Computed values

We ran DFT-HSE06 on Sr2GeAl7 in #115 and found that its D(E) averaged from about 0.2 eV below to about 0.2 eV above E_F is 0.216 states/eV per atom.
When TiS in P-6m2 is calculated with WC, the computed band gap is 0.00 eV.